rev-vdW-DF2 run on Ni(CH3)Cl/NiAl(100) (Al-terminated) finished: Ni-Cl bond length within the adsorbate = 2.36 Å